[harmonic transition-state theory on rev-vdW-DF2] CH3C(CH)C(CH2)CH3* + O* → CH3C(C)C(CH2)CH3* + OH* on Ru(10-15) (remark: this method missed its lab check on barriers): log10 k_fwd (s⁻¹ per site, unit coverages) at 200 °C = 2.7, log10 k_fwd (s⁻¹ per site, unit coverages) at 300 °C = 4.5, log10 k_fwd (s⁻¹ per site, unit coverages) at 400 °C = 5.7, log₁₀(k_−1/s⁻¹), reverse step, per site with θ = 1 for each reacting adsorbate, T = 300 °C = 1.2
[harmonic transition-state theory on optB88-vdW//rev-vdW-DF2] step N2H4* + Br* → NH2NH* + HBr* on Mo(110) with a preadsorbed Br coverage of 5.3 nm⁻², 1.12 nm² cell (remark: the same calculation in rev-vdW-DF2 missed its lab check on clean surfaces' barriers; the layer rearranges into a higher form than its reference, and a lower one may exist; a lower minimum lies just before the saddle): log10 k_fwd (s⁻¹ per site, unit coverages) at 200 °C = -4.0, log10 k_fwd (s⁻¹ per site, unit coverages) at 300 °C = -1.0, log10 k_fwd (s⁻¹ per site, unit coverages) at 400 °C = 1.1
[harmonic transition-state theory on rev-vdW-DF2] dissociation of adsorbed W(CH3)5 into adsorbed W(CH3)4 and CH3 on the Si-terminated (112) surface of tetragonal WSi2 (remark: this method missed its lab check on barriers; further bonds break past the saddle): log10 k_f(200 °C) in s⁻¹ = 12.3, log10 k_f(300 °C) in s⁻¹ = 12.5, log10 k_f(400 °C) in s⁻¹ = 12.6, log₁₀(k_−1/s⁻¹), reverse step, per site with θ = 1 for each reacting adsorbate, T = 300 °C = -7.6
[harmonic transition-state theory on rev-vdW-DF2] the reaction Ti(cyclo[CCHCHCHCH])(Cp)* → Ti(Cp)* + cyclo[CCHCHCHCH]* on Al-terminated Al3Ti(110) (remark: this method missed its lab check on barriers): log10 k_f(200 °C) in s⁻¹ = 7.2, log10 k_f(300 °C) in s⁻¹ = 8.3, log10 k_f(400 °C) in s⁻¹ = 9.0, log₁₀(k_−1/s⁻¹), reverse step, per site with θ = 1 for each reacting adsorbate, T = 300 °C = 10.8
[harmonic transition-state theory on r2SCAN+rVV10//rev-vdW-DF2] dissociation of adsorbed SiH3SiH into adsorbed SiH3 and SiH on the Si-terminated (112) surface of tetragonal MoSi2 (remark: the same calculation in rev-vdW-DF2 missed its lab check on barriers): log10 k_f(200 °C) in s⁻¹ = 5.2, log10 k_f(300 °C) in s⁻¹ = 6.4, log10 k_f(400 °C) in s⁻¹ = 7.3
[harmonic transition-state theory on r2SCAN+rVV10//rev-vdW-DF2] reaction Cu(hfac)2* → Cu(CF3C(O)CC(CF3)O)(hfac)* + H* on Al-terminated θ-CuAl2(001) precovered with 3.8 C2H5 per nm², 1.83 nm² cell, hfac: hexafluoroacetylacetonate (remark: the same calculation in rev-vdW-DF2 missed its lab check on clean surfaces' barriers; the surface itself rearranges; the barrier may be too high, as the path starts above the reactants' lowest state; the layer rearranges into a higher form than its reference, and a lower one may exist; may be too fast, as any rise to the separated fragments isn't counted): log10 k_f(200 °C) in s⁻¹ = -7.4, log10 k_f(300 °C) in s⁻¹ = -3.8, log10 k_f(400 °C) in s⁻¹ = -1.2
[harmonic transition-state theory on rev-vdW-DF2] CH2NH2* → CH2NH* + H* on the Si-terminated CoSi2(111) surface (remark: this method missed its lab check on barriers): log10 k_f(200 °C) in s⁻¹ = 3.7, log10 k_f(300 °C) in s⁻¹ = 5.3, log10 k_f(400 °C) in s⁻¹ = 6.4, log₁₀(k_−1/s⁻¹), reverse step, per site with θ = 1 for each reacting adsorbate, T = 300 °C = 1.1
[harmonic transition-state theory on RPBE//rev-vdW-DF2] Co(acac)2* → Co(acac)* + acac* on Co(0001), acac: acetylacetonate (remark: it probably has a faster way to split; only an estimate, as no saddle converged; the reactant is unbound in this method, so this means little): log10 k_f(200 °C) in s⁻¹ = -2.4, log10 k_f(300 °C) in s⁻¹ = 0.2, log10 k_f(400 °C) in s⁻¹ = 2.0
[harmonic transition-state theory on r2SCAN+rVV10//rev-vdW-DF2] decomposition of chemisorbed or physisorbed CH3N(CH3)CH2CH2NCH3 to surface-bound CH3N(CH3)CH2CHNCH3 and H on Ni/Si-terminated NiSi(111) (remark: the same calculation in rev-vdW-DF2 missed its lab check on barriers): log10 k_f(200 °C) in s⁻¹ = 2.1, log10 k_f(300 °C) in s⁻¹ = 4.0, log10 k_f(400 °C) in s⁻¹ = 5.4, log₁₀(k_−1/s⁻¹), reverse step, per site with θ = 1 for each reacting adsorbate, T = 300 °C = -1.7
[harmonic transition-state theory on rev-vdW-DF2] SiH2Cl2* → SiHCl2* + H* step on the Ni-terminated δ-Ni2Si(100) slab (axes b < a < c) (remark: this method missed its lab check on barriers; it probably has a faster way to split): log10 k_f(200 °C) in s⁻¹ = 12.6, log10 k_f(300 °C) in s⁻¹ = 12.6, log10 k_f(400 °C) in s⁻¹ = 12.7, log₁₀(k_−1/s⁻¹), reverse step, per site with θ = 1 for each reacting adsorbate, T = 300 °C = 10.8, log10 of the probability of reaction per surface impingement from the gas at 300 °C = 0.0
[harmonic transition-state theory on optB88-vdW//rev-vdW-DF2] splitting of adsorbed O2 into 2 oxygen adatoms on the (111) surface of rhodium precovered with 1.9 ethylcyclopentadienyl ligands per square nanometer, 1.57 nm² cell (remark: the same calculation in rev-vdW-DF2 missed its lab check on clean surfaces' barriers): log10 k_f(200 °C) in s⁻¹ = 12.6, log10 k_f(300 °C) in s⁻¹ = 12.6, log10 k_f(400 °C) in s⁻¹ = 12.7, log₁₀(k_−1/s⁻¹), reverse step, per site with θ = 1 for each reacting adsorbate, T = 300 °C = -7.5
[harmonic transition-state theory on optB88-vdW//rev-vdW-DF2] the reaction CHNH2* → CHNH* + H* on Sc/Si-terminated ScSi(010) (axes c < a < b) (remark: the same calculation in rev-vdW-DF2 missed its lab check on barriers): log10 k_f(200 °C) in s⁻¹ = 7.0, log10 k_f(300 °C) in s⁻¹ = 8.2, log10 k_f(400 °C) in s⁻¹ = 9.0, log₁₀(k_−1/s⁻¹), reverse step, per site with θ = 1 for each reacting adsorbate, T = 300 °C = -0.5